Calculated properties

At the DFT-LDA level, MgHgS2 (space group P3m1, #156) shows a CBM effective mass of 0.11 m₀. At the DFT (PBEsol) level, Sr4MgZnSb4 (space group Cm) (+0.75% biaxial strain in the (001) plane) shows a CBM effective mass of 0.29 m₀. At the rVV10 level, C8H32B6CrO2 (space group P2_1/c, #14) (at 1.5 GPa) (remark: not the ground state; doubtful: the cells may be in different spin or electronic states, so their differences needn't come from the stated change) shows a CBM effective mass of 8.10 m₀. According to hybrid DFT (HSE06), Ti2SiGeO8 (space group I-4m2) has a CBM effective mass of 3.04 m₀. At the rVV10 level, C2ZnN2 (space group I-42d, #122) (remark: doubtful: it relaxed to a cell whose proportions differ from the given one's by over 8%) shows a CBM effective mass of 3.69 m₀. At the r2SCAN+rVV10 level, Cs2MnF4 (space group I4/mmm) (remark: not the ground state) shows a CBM effective mass of 0.43 m₀. According to PBEsol+D3(BJ), SeS (space group P1, #1) has a CBM effective mass of 0.85 m₀. At the r2SCAN+SOC level, Pb2CdSnSe4 (space group R-3m, #166) (remark: doubtful: the gap is so narrow that the bands may be inverted) shows a CBM effective mass of 0.12 m₀. According to WC, CaTiF6 (space group Fm-3m, #225) (+2% biaxial strain in the (001) plane, other dimensions held) (remark: doubtful: the result may have an error that comes from the set-up or the analysis) has a CBM effective mass of 4.52 m₀. According to DFT (PBEsol), ZnTe (space group P6_422, #181) has a CBM effective mass of 0.05 m₀. Measurements on ZnTe (cubic (Td), F-43m) find an electron mass of 0.12 m_e (single crystal). According to rVV10, C6H2Br2N2O (space group P2_12_12_1, #19) (at 3 GPa) has a CBM effective mass of 3.40 m₀. At the rVV10 level, C6H6BrN (space group P2_1/m, #11) (at 1.5 GPa) (remark: doubtful: two programs disagree under rVV10) shows a CBM effective mass of 2.93 m₀. According to TPSS, CdBe2HgSe4 (space group I-42m, #121) has a CBM effective mass of 0.13 m₀. According to LDA+SOC, face-centered cubic Ar (remark: doubtful: the result may owe much to the strain of another method's geometry) has a CBM effective mass of 0.61 m₀. In experiments on it, the electron mass is 0.45 m_e (solid, from Wannier series of methyl iodide impurity, impurity absorption spectra). At the DFT-LDA level, C28H16N2 (space group C2/c, #15) (remark: doubtful) shows a CBM effective mass of 4.30 m₀. At the r2SCAN+rVV10 level, Lu2CrAlO6 (space group P4/mmm) (remark: not the ground state) shows a CBM effective mass of 0.48 m₀. According to HSE06+D3, C3H3ClN2O3 (space group P2_1/m, #11) has a CBM effective mass of 3.90 m₀. According to HSE06+D3, C5H9NO6S (space group P-1, #2) (+3% uniaxial strain along [001]) (remark: doubtful) has a CBM effective mass of 4.15 m₀. At the hybrid DFT (HSE06) level, CdSiP2 chalcopyrite (+0.75% biaxial strain in the (001) plane) shows a CBM effective mass of 0.33 m₀. At the DFT (r2SCAN) level, chalcopyrite CdSnP2 (space group I-42d) shows a CBM effective mass of 0.07 m₀. In the lab, it shows an electron mass of 0.035 m_e (density-of-states). At the DFT (r2SCAN) level, CaSc2O4 (space group Pnma, #62) shows a CBM effective mass of 1.00 m₀. At the DFT (PBEsol) level, BaSF6 (space group C2, #5) shows a CBM effective mass of 2.16 m₀. At the r2SCAN+D3(BJ) level, Br (space group Cmce, #64) (remark: doubtful) shows a CBM effective mass of 1.42 m₀. According to WC, BaTiS4 (space group C2/c) (remark: doubtful) has a CBM effective mass of 2.54 m₀. At the r2SCAN+D3(BJ) level, CBr3F3Ge (space group C2/m, #12) (at 3 GPa) shows a CBM effective mass of 1.40 m₀. According to DFT (PBEsol), Cd6S5Te (space group R3, #146) (-0.5% uniaxial strain along [1-100]) has a CBM effective mass of 0.10 m₀. At the GLLB-SC level, a nanosheet of In2SeS shows a CBM effective mass of 0.24 m₀. According to DFT (PBEsol), SrCaCr2O8 (space group I-4m2, #119) has a CBM effective mass of 1.32 m₀. At the GLLB-SC level, As2SO2 (space group C2, #5) (+4.5% biaxial strain in the (001) plane) shows a CBM effective mass of 1.00 m₀. At the DFT (PBEsol) level, Ag2HgZrS2Te2 (space group C2) (remark: doubtful) shows a CBM effective mass of 0.41 m₀. At the optB88-vdW level, Li2Al2SeS3 (space group Amm2, #38) (P1 order with 50% unlike pairs) shows a CBM effective mass of 0.30 m₀. At the HSE06+D3 level, HgB2C8N8 (space group P-3m1, #164) (at 1 GPa) shows a CBM effective mass of 1.22 m₀.